When the reaction Mo(CO)6 → Mo(CO)5* + CO (neutral ligand's displacement) on α-cristobalite SiO2(101) with 4.9 single silanols per nm² (1.63 nm² cell) is calculated with transition-state theory on r2SCAN+rVV10 (remark: not checked against measurements), the log10 of the rate of crossing the barrier in s⁻¹ (from the gas at 1 Torr, per free site, 100 °C) is -10.1, the log10 of the rate of crossing the barrier in s⁻¹ (from the gas at 1 Torr, per free site, 200 °C) is -7.7, the log10 of the rate of crossing the barrier in s⁻¹ (from the gas at 1 Torr, per free site, 300 °C) is -6.2, the log10 of the rate of crossing the barrier in s⁻¹ (from the gas at 1 Torr, per free site, 400 °C) is -5.1, the log10 of the rate constant of crossing the barrier in s⁻¹ (from the adsorbed state, 100 °C) is -4.8 and the log10 of the rate constant of crossing the barrier in s⁻¹ (from the adsorbed state, 200 °C) is -1.1.
When the etch step (*Si)2SiF2 + HF(g) → (*Si)SiF3 + *SiH (HF breaking the Si-Si back bond; once the site has reacted with 1 HF) on H-terminated Si(100)-(2×1), one H per dimer atom (A = 1.18 nm² per surface cell) is calculated with transition-state theory on ωB97M-V//r2SCAN+rVV10 (remark: r2SCAN+rVV10 missed its lab check on barriers), the log10 of the rate of crossing the barrier in s⁻¹ (from the gas at 1 Torr, per free site, 25 °C) is -20.2, the log10 of the rate of crossing the barrier in s⁻¹ (from the gas at 1 Torr, per free site, 250 °C) is -10.3, the log10 of the rate of crossing the barrier in s⁻¹ (from the gas at 1 Torr, per free site, 600 °C) is -4.9, the log10 of the rate constant of crossing the barrier in s⁻¹ (from the adsorbed state, 25 °C) is -14.9 and the log10 of the rate constant of crossing the barrier in s⁻¹ (from the adsorbed state, 250 °C) is -3.4.